Computed values

formula; system; theory; remark; defect level above the InAs VBM for a change of charge from -1 to 0 with atoms frozen in the initial-state geometry [eV]; relaxation energy after the vertical transition from charge -1 to 0 [eV]; ΔQ (0/-1) [amu^½ Å]
In dangling bond (back-bonded to two As and one O) near the HfO₂/In-terminated InAs(001) interface; 0.2 Å deep in InAs, from interface 1 at its cation-terminated top (001) face bordering HfO₂; HSE06; "one site in one model; one charge is only metastable; this method failed its lab check on Si and SiC; includes rebonding"; 0.44; 0.55; 6.5